Calculated properties

ωB97X-D3(BJ) run on gaseous InH(NH2), name: amidohydridoindium finished: ZPE = 0.793 eV, lowest harmonic vibrational frequency = 180 cm^-1, highest harmonic frequency ω_max = 3698 cm^-1
ωB97X-D3(BJ) run on gaseous BOF⁺, doublet, cation of: fluorooxoboron finished: ZPE = 0.235 eV
ωB97X-D3(BJ) run on gaseous RuOF⁺, singlet, cation of: fluorooxoruthenium finished: ZPE = 0.136 eV
ωB97X-D3(BJ) run on gaseous SeMe(SMe), name: (methanethiolato)(methyl)selenium finished: ZPE = 2.102 eV